Calculated properties

r2SCAN+rVV10 gives the etch step (*O)2(*S)SiF + HF(g) + H2O(g) → (*O)2SiF2 + *SH + H2O(g) (HF breaking the Si-S back bond, with H2O as the proton's relay; S in place of one of the site's O neighbours) on hydroxylated (101) face of α-cristobalite (SiO2) bearing 4.9 Q³ silanols per nm² (in-plane cell area of 1.63 nm²) a ZPE correction to Ea (adsorbed state → TS) of -0.10 eV, a ΔE_ZPE of the transition state vs. separated reactants of 0.10 eV, an E_coads(with ZPE) − E_coads(without ZPE) for both molecules before reaction of 0.19 eV and a ZPE contribution to the overall reaction energy (reactants and products both separated) of 0.06 eV.
ωB97M-V/SMD//B3LYP-D4 predicts that the aqueous oxidation of the Si-H bond of Si(GeH3)F2-H (a cluster model of SiGe) by peracetic acid (3 further explicit waters, etchant at 1 mol/L, multistep oxidation) (remark: this method missed its lab check; the change with temperature is unreliable) has a free energy of activation ΔG_act (80 °C, max. rise from reactants or any prior minimum) of 86.0 kJ mol⁻¹ and a log₁₀(k_TST/s⁻¹) per bond (80 °C, [etchant] = 1 M) of 0.1.
TASK on r2SCAN geometries predicts that C-doped InAs (F-43m, 2.8×10²⁰ cm⁻³, 1.56% of As sites substituted) (periodically arranged neutral impurities, cell dimensions from r2SCAN+rVV10 for the undoped crystal, no spin-orbit interaction) (remark: the same calculation in HSE06 missed its lab check) has a theoretical doped-minus-undoped band gap difference using the host-like band edges of -0.056 eV.
rev-vdW-DF2//r2SCAN+rVV10 gives the reaction HfCp2Me2 → Hf(C5H5)Me2* + C5H5* (HfCp2Me2 = bis(cyclopentadienyl)dimethylhafnium) on clean C54-TiSi2(001) (supercell area of 1.57 nm²) (remark: r2SCAN+rVV10 missed its lab check on barriers; a lower, reacted state exists; other bonds change too; the saddle may be that of another motion; the slab has a lower form) an activation barrier relative to the adsorbed state of 0.26 eV.
HISS gives O interstitial defect in amorphous InGaZnO4, cooling rate = 270 K/ps (at a site where it rests at charge 0 as a peroxide ion, with O bonded to Ga at 1.98 Å, Ga at 2.12 Å, and O bonded to In at 2.09 Å, In at 2.22 Å) (remark: a learned potential made the glass; not checked against measurements, and a related check on crystals missed; a single hole may be bound too weakly; one site in one model; a lower form of another sort isn't counted) a U_eff of -1.18 eV.
RPBE on r2SCAN+rVV10 geometries predicts that one Ag atom on free-standing monolayer 1H-WS2 with two neighbouring S vacancies in the upper face (remark: not checked against measurements) has an Eb(top→bottom) through the sheet, referenced to the landing site of 6.35 eV and a crossing barrier from the lower face to the upper face, with the landed adatom as initial state of 5.20 eV.
rev-vdW-DF2//r2SCAN+rVV10 predicts that the etch reaction NiCl2(s) + 2 SMe2(g) → NiCl2(SMe2)2(g) of bulk NiCl2 (R-3m) (remark: only r2SCAN+rVV10 has a lab check's verdict; another spin state is close in energy) has an overall reaction energy per removed atom of 0.02 eV.
scalar-relativistic r2SCAN gives a free pair of neutral arsenic atoms (lowest electronic state found, relative to the separated-atom limit) (remark: not checked against measurements) an interaction potential at an internuclear distance of 2 Å of -3.715 eV.